## Ru solute at the Σ5(310)[001] STGB in bcc Mo, one solute atom per 0.78 nm²
r²SCAN results
remark: only its sign was checked against measurements
effect of solute on work of separation, per solute atom, Rice-Wang (positive = cohesion-enhancing, negative = embrittling), ground-state solute site on either fracture surface: -0.24 eV
change in the Griffith work of interfacial separation due to the solute (most stable site on either fracture surface): -0.05 J m-2